First-principles data

Compound  Symmetry  Method  Result
orthorhombic MnNiCu₁₄ intermetallic  No. 38  r2SCAN meta-GGA  net moment 0.0 μB per atom
nowackiite (Cu₆Zn₃As₄S₁₂)  -  HSE06 hybrid DFT  computed least direct gap 1.73 eV; computed band gap with spin-orbit coupling 1.63 eV